crystal & space group & system & theory & remark & vertical emission energy if radiative (hole capture at charge -1) [eV] \\
\hline
monoclinic HfO$_2$ & #14 & Se incorporated on the O sublattice (SeO), O site with Hf coordination number 3 and average bond distance 2.08 Å, supercell moment 0 μB for charge 0, 1 μB for charge -1 & DD-r2SCAN & the host also self-traps holes; such values missed their lab check & 5.02 \\